Calculated properties

| compound | symmetry | case | theory | remark | result |
|---|---|---|---|---|---|
| tetragonal titanium aluminum nitride (TiAlN₂) | #141 | S trapped at a vacancy of Al, S with 2 NN N, one host atom moved: Ti_Ti → Ti_Al, incl. E_f of the vacancy, S relative to S₂(g), removed Al relative to pure Al | r2SCAN | not checked against measurements | solution energy (without zero-point energy) 5.46 eV; solution energy (with zero-point energy) 5.51 eV |
| outward diffusion of N at the Mo(111) surface | - | the most weakly bound atom of an adsorbed layer of 5.8 N atoms/nm² (3 per cell), with the others left on the surface, from its most stable site up to 2.15 Å deep to that on the surface | RPBE + harmonic transition-state theory on rescaled rev-vdW-DF2 geometries and vibrations | not checked against measurements | log10 of the rate constant in s⁻¹ (200 °C) -1.4; log10 of the rate constant in s⁻¹ (300 °C) 1.2; log10 of the rate constant in s⁻¹ (400 °C) 2.9 |
| RhCl(CO)₂* + O* -> RhCl(CO)* + CO₂* on Rh (100) | - | - | r2SCAN+rVV10//rev-vdW-DF2 | the same calculation in rev-vdW-DF2 missed its lab check; the saddle is only one stage's, and another may be higher; a lower path, on which other bonds change too, may exist; DFT didn't follow the whole path | activation barrier from the separately adsorbed reactants 1.43 eV |
| the aqueous reaction S(O)2(OH)(OOH) + Ge(GeH3)4 → H2SO4 + Ge(GeH3)3(OGeH3) | - | undissociated molecules at 1 mol/L in pure water, no explicit solvent | LC-ωPBE-D3(BJ)/SMD//B3LYP-D4 | checked against only a few measurements | Gibbs energy of reaction at 25 °C -351.3 kJ/mol |
| one CO molecule on free-standing monolayer 1H-MoS2 with a vacancy of one Mo and all its six S neighbours | - | - | rev-vdW-DF2 on r2SCAN+rVV10 geometries | r2SCAN+rVV10 missed its lab check on the few such cases measured; the empty opening is metastable; one such state, which may not be the lowest | energy relative to the free gas (chemisorbed) -2.68 eV |
| reaction Pt(CH3)2(cod)(g) + 10 O2(g) → Pt(s) + 10 CO2(g) + 9 H2(g) | - | cod: 1,5-cyclooctadiene | optB88-vdW//rev-vdW-DF2 | this method missed its lab check, putting depositions too far uphill | electronic reaction energy -38.85 eV; reaction free energy with each gas at 1 bar (200 °C) -44.67 eV; reaction free energy with each gas at 1 bar (300 °C) -45.60 eV; reaction free energy with each gas at 1 bar (400 °C) -46.56 eV |
| α-cristobalite SiO2(101) with 4.9 single silanols per nm² | - | band of the C-C stretch of CH bonded to two C and Hf (the lower in wavenumber of 2 such; one mode per cell) at the reacting site before the step O-Hf(C5H5)(OH)2* + H2O → O-Hf(OH)3* + CpH (earlier: HfCp(NMe2)3 binds at O-H and loses NMe2 as HNMe2, then H2O replaces the grafted group's NMe2 with OH, releasing HNMe2 (twice)), 1.6 nm² cell | rev-vdW-DF2 | such values missed their lab check in r2SCAN+rVV10 | harmonic wavenumber 1121 cm-1 |
| the gas-phase dissociative electron attachment e⁻ + NbCl4(NCO) → NbCl3(NCO) + Cl⁻ | - | - | CCSD(T)//ωB97X-D3(BJ) | not checked against measurements; some of this molecule's thresholds have a large triples correction | thermochemical threshold energy at 0 K -0.51 eV |
| Ge_1 on monolayer MoTe₂ | - | - | transition-state theory on PBEsol with r2SCAN+rVV10's prefactor | the same calculation in r2SCAN+rVV10 missed its lab check on barriers; the search for paths was incomplete; assumes that the spin changes freely along the path; functionals disagree on its spin; only a scale, as the barrier is under 3 kT | rate per path of hopping in the easiest direction (25 °C) 2e+10 s⁻¹; rate per path of hopping in the easiest direction (100 °C) 3.6e+10 s⁻¹; rate per path of hopping in the easiest direction (250 °C) 6.7e+10 s⁻¹; rate per path of hopping in the easiest direction (400 °C) 9.5e+10 s⁻¹ |
| parallel bilayer of H-WTe2 on HfS2 midway between AbC AbA and AbC BcB stacking | - | stacking order: bottom → top, anions: uppercase, in-plane lattices: strained to match | HSE06-D3(BJ) on r2SCAN+rVV10 geometries | not checked against measurements; rough, as the gap is nearly or fully closed; sensitive to the layer spacing, which this method didn't relax | energy relative to AbC AbA stacking 33.05 meV per unit cell |
| orthorhombic PbZrO₃ (lead(II) zirconate) | #55 | Cuᵢ defect | r2SCAN | - | Bader charge of the Cu atom (defect charge +3) 1.18 e; Bader charge of the Cu atom (defect charge +2) 1.00 e; Bader charge of the Cu atom (defect charge +1) 0.58 e; Bader charge of the Cu atom (defect charge -1) 0.33 e |
| c-boron nitride | - | Be_B–Hᵢ, charge-state-specific ground-state geometry | HSE06 | not checked against measurements | change in formation energy at a hydrostatic volume change of -1.5% (charge 0) 191 meV; change in formation energy at a hydrostatic volume change of +1.5% (charge 0) -194 meV; change in formation energy at -2% biaxial strain in the (001) plane in the most favourable orientation (charge 0) 291 meV; change in formation energy at +2% biaxial strain in the (001) plane in the most favourable orientation (charge 0) -458 meV; change in formation energy at -1% strain under uniaxial stress along [110] in the most favourable orientation (charge 0) 55 meV; change in formation energy at +1% strain under uniaxial stress along [110] in the most favourable orientation (charge 0) -143 meV |
| N on Si's site with added H near the interface of SiO2 on Si(001) (model 3) | - | 7.3 Å into the Si from interface 1 | HSE06 | one site in one model; one charge is only metastable; the passivant doesn't stay bonded at the defect; this method missed its lab check | transition level above valence band of Si (+1/0) -0.33 eV |
| polar orthorhombic (Pca21) Hf0.5Zr0.5O2 with Ba on 6.25% of the cation sites and compensating vacancies on 3.12% of the O sites | - | (001) film at 0% biaxial strain, one quasi-random Hf15Zr15Ba2O62 cell | r2SCAN | not checked against measurements | mean static permittivity (at fixed strain) 24.4; static permittivity normal to the film (at fixed strain) 26.8; mean optical permittivity 4.80; static permittivity along the long axis a (at fixed strain) 22.0; static permittivity along b (at fixed strain) 24.5; static permittivity along the polar axis c (at fixed strain) 26.8 |
| 4H-SiC | P63mc | Mg on Si's site next to interstitial F, 4H polytype, charge +1, spin 1, on the quasi-cubic site of Si, about Cs symmetry, nucleus: Si with 4 C at 1.85 to 1.95 Å and 1 Mg at 2.58 Å, 1.87 Å from the atom with the most spin, mean of 2 alike | r2SCAN on HSE06 geometries | - | net spin on the atom (in its Voronoi cell) 0.006 electrons |
| amorphous Ga2O3 | - | O atom (bonded to 3 Ga; 2.90 Å from the defect) at an O vacancy (charge 0; the missing O was bonded to 3 Ga; nearest metals Ga at 1.4 Å, Ga at 1.7 Å, Ga at 2.3 Å, Ga at 3.0 Å and Ga at 3.6 Å) | r2SCAN | such values missed their lab check; a learned potential made the glass | quadrupole coupling C_Q of ¹⁷O 5.35 MHz; field-gradient asymmetry η 0.34 |
| Ruddlesden-Popper Sr5Ti4O13 with 1 La for Sr and 1 Na for Sr in 2 formula units | - | lowest arrangement found, stress-free, space group P1 | r2SCAN+rVV10 | not checked against measurements | share of O in the valence band edge 0.98; share of Ti in the conduction band edge 0.95 |
| Si0.5Ge0.5(100)-(2×1), with one Cl on each dimer atom | - | etch step (*Si)SiCl3 + Cl(g) → *Si• + SiCl4(g) (Cl• breaking the last Si-Si back bond; once the site has reacted with 2 Cl2), at a site where one Si atom starts bonded to Cl at 2.05, Cl at 2.06, Cl at 2.06, Si at 2.46 Å, 1.22 nm² cell | transition-state theory on rev-vdW-DF2//r2SCAN+rVV10 | r2SCAN+rVV10 missed its lab check on barriers; includes the strain of a crowded layer; one random arrangement of the alloy; semilocal DFT tends to lower or remove radicals' barriers | log10 of the rate constant of crossing the barrier in s⁻¹ (from the adsorbed state, 25 °C) 7.2; log10 of the rate constant of crossing the barrier in s⁻¹ (from the adsorbed state, 250 °C) 9.4; log10 of the rate constant of crossing the barrier in s⁻¹ (from the adsorbed state, 600 °C) 10.6 |
| hydroxyl-terminated wurtzite ZnO(0001) with bridging OH at a surface density of 5.6 nm⁻² | - | surface O atom (bonded to H and 2 Zn; accepting an H bond from N; 0.4 Å above the adsorbate-free surface's top heavy atom) beside intact adsorbed HNMe2, areal coverage of 0.92 per square nanometer | HSE06 ΔSCF on r2SCAN+rVV10 geometries | the slab has an unscreened polarization field; the slab's own field lowers the top's lines by roughly 0.2 eV against the substrate's; a bond of the surface opens | core-level O 1s binding energy (from the vacuum level of the adsorbate-free surface, calibrated to one measured line) 534.53 eV; core-level O 1s binding-energy shift (relative to the substrate's own line) 1.42 eV |
| surface-hydroxylated m-HfO₂(-111) (2.3 OH_t and 2.3 OH_br per nm²) | - | C atom (bonded to O and Co; C-O 1.16 Å, C-Co 1.73 Å) of intact adsorbed Co(CO)3(NO), areal coverage of 0.76 per square nanometer | r2SCAN on r2SCAN+rVV10 geometries | a bond of the surface opens | Bader charge of C (ground state) 0.97 e |
| In at the coincidence interface of Mo(110) with Ta-terminated WC-type TaN(0001) | - | substituting on the most open Mo site, one solute atom per 1.05 nm², matched at 15:14 surface cells, rotated by 0.4°, TaN strained by 1.4% and -0.7% | r2SCAN | not checked against measurements; an idealized interface, with no sites tried inside the TaN | segregation energy from a substitutional site in bulk Mo (negative if bound) -0.18 eV |
| (111) facet of CaF₂ | - | reaction Ca* + 2 F* + 2 HBr(g) → Ca vacancy + CaBr2(g) + 2 HF(g) at a top Ca atom (originally bonded to 7 F), 1.52 nm² slab cell | ωB97M-V//r2SCAN+rVV10 | r2SCAN+rVV10 missed its lab check on which materials etch | overall reaction energy per atom removed 5.91 eV |
| tetragonal intermetallic Ru₂Al₃ | #139 | Li_Al defect, lowest-energy inequivalent site | r2SCAN | not checked against measurements | solution energy (against bulk Li and bulk Al) 1.65 eV |
| amorphous indium gallium oxide with an atomic In:Ga ratio of 2:1 | - | O atom (of a hydroxyl; neighbours In at 2.17 Å (which has 6 O), In at 2.29 Å (5 O), In at 2.38 Å (6 O); H at 0.985 Å; 0.98 Å from the defect) at interstitial H (charge -1; as a hydroxyl; nearest metals In at 2.4 Å, Ga at 2.4 Å, In at 2.6 Å, In at 2.6 Å and In at 3.1 Å) | LAK on r2SCAN geometries | such values missed their lab check; a learned potential made the glass; metals trap two of the electrons, and in HSE06 such forms are almost never as stable as charge +1; includes a lasting rearrangement of the glass | quadrupole coupling C_Q of ¹⁷O -4.78 MHz; field-gradient asymmetry η 0.53 |